{"formula": "Co8SiGe3", "sg": "Pm-3m", "xc": "r2SCAN", "remark": "doubtful", "spin polarisation near the Fermi level [%]": -71.27, "largest spin moment on one atom [μB]": 0.793, "energy of mixing from Co2Si and Co2Ge in the Fm-3m structure [meV/atom]": -7.888}
{"formula": "TiSnS3Se", "sg": "#6", "xc": "r²SCAN+D3(BJ)", "remark": "without LO-TO splitting", "top optical phonon [cm-1]": 347}
{"formula": "WMo2O8", "sg": "#164", "case": "-3% biaxial strain in the (0001) plane", "xc": "rVV10", "density of states within about 0.4 eV of the Fermi level [states/eV per atom]": 0.268, "energy relative to the unstrained cell [meV/atom]": 12.05, "mean in-plane stress, positive in tension [GPa]": -4.078}
{"formula": "LaPdGa", "sg": "#12", "xc": "SevenNet-l3i5 (machine-learned potential)", "energy of formation [eV/atom]": -0.82}
{"formula": "Cs2SN2", "sg": "#166", "xc": "r2SCAN", "hole mass (harmonic mean over directions) [m_e]": 1.878}
{"formula": "laitakarite (Bi4Se3)", "sg": "R-3m", "xc": "r²SCAN+rVV10", "energy of formation [eV/atom]": -0.31}
{"formula": "Cu3WAs2", "sg": "#115", "xc": "r²SCAN+rVV10", "density of states within about 0.2 eV of the Fermi level [states/eV per atom]": 0.278}
{"formula": "InAlPSb", "sg": "R3m", "xc": "PBEsol", "volume [Å³/atom]": 27.1}
{"formula": "SrPd", "sg": "#166", "xc": "r2SCAN", "lowest optical phonon at the zone centre (negative if imaginary) [cm⁻¹]": 69.85}
{"formula": "KLa2F7", "sg": "#65", "xc": "r2SCAN", "remark": "doubtful", "hole mass (harmonic mean over directions) [m_e]": 2.393}
{"formula": "TiMoSSe3", "sg": "P3m1", "xc": "PBEsol", "remark": "doubtful: it includes the strain energy of another functional's geometry", "energy of formation [eV/atom]": -0.90}
{"formula": "Ga3AlAs2Sb2", "sg": "#160", "xc": "PBEsol", "energy of formation [eV/atom]": -0.19}
{"formula": "KBaAs", "sg": "F-43m", "xc": "PBEsol", "volume [Å³/atom]": 38.1}
{"formula": "CaPb2SnTe4", "sg": "P4/mmm", "xc": "mBEEF", "energy of formation [eV/atom]": -0.71}
{"formula": "B5PAs2Sb2", "sg": "#44", "xc": "PBEsol", "bulk modulus [GPa]": 129}
{"formula": "RaPbSeO6", "sg": "#149", "xc": "PET-MAD-S 1.6 (machine-learned potential)", "shear modulus (Hill average) [GPa]": 39.67, "Young's modulus (Hill average) [GPa]": 102.6, "elastic constant C11 [GPa]": 170.1, "elastic constant C12 [GPa]": 86.27, "elastic constant C13 [GPa]": 47.71, "elastic constant C33 [GPa]": 92.48}
{"formula": "Cs3RbPd2Se4", "sg": "C2", "xc": "DD-PBE0", "theoretical band gap [eV]": 2.05}
{"formula": "Cs2GeCl5Br", "sg": "#107", "xc": "r2SCAN", "static permittivity": 5.4}
{"formula": "titanite-type CaGe2O5", "sg": "#15", "case": "-3% uniaxial strain along [010]", "xc": "r2SCAN", "longest distance from Ge to its first shell of neighbours [Å]": 1.946, "mean transverse strain [%]": 0.920}
{"formula": "Sr2SnO4", "sg": "Cmce", "case": "-3% biaxial strain in the (100) plane", "xc": "HSE06", "remark": "without LO-TO splitting", "top optical phonon [cm-1]": 794}
{"formula": "TiCuAl2", "sg": "#123", "xc": "PBEsol", "energy of formation [eV/atom]": -0.40}
{"formula": "wurtz-kesterite copper zinc silicon sulfide", "case": "+1.5% biaxial strain in the (001) plane, other dimensions held", "xc": "r2SCAN", "energy relative to the unstrained cell [meV/atom]": 5.049, "mean in-plane stress, positive in tension [GPa]": 2.909}
{"formula": "MgZn3S2SeTe", "sg": "Pm", "xc": "PBEsol", "volume [Å³/atom]": 22.9}
{"formula": "Ti2NiPt", "sg": "#99", "xc": "HSE06", "volume [Å³/atom]": 14.8}
{"formula": "CdAsO2Cl", "sg": "#11", "case": "on the lattice of CdSbO2Cl", "xc": "r2SCAN", "lowest optical phonon at the zone centre (negative if imaginary) [cm⁻¹]": -265.1, "mean electronic relative permittivity": 3.997, "long-wavelength refractive index (mean over directions)": 1.999}
{"formula": "MgTi2O4", "sg": "Fd-3m", "case": "+1% uniaxial strain along [001]", "xc": "GFN1-xTB (tight binding)", "volume [Å³/atom]": 9.2}
{"formula": "K2Pb2S3", "sg": "#12", "xc": "HSE06", "energy of formation [eV/atom]": -0.81}
{"formula": "Fr4ZnSb2", "sg": "#166", "xc": "PBEsol", "remark": "without LO-TO splitting", "top optical phonon [cm-1]": 273}
{"formula": "Li2GaAlSe4", "sg": "#121", "xc": "PBEsol", "remark": "without LO-TO splitting", "top optical phonon [cm-1]": 398}
{"formula": "Te2SeSO8", "sg": "#8", "xc": "PBEsol", "remark": "doubtful: the cell and its end members may not have kept one structure", "energy of mixing from TeSO4 and TeSeO4 in the Ima2 structure [meV/atom]": -1.038}
{"formula": "SnSi6C", "sg": "#6", "xc": "SOGGA", "remark": "without LO-TO splitting", "top optical phonon [cm-1]": 741}
{"formula": "TaZrMo2P4", "sg": "#25", "xc": "HSE06", "volume [Å³/atom]": 15.4}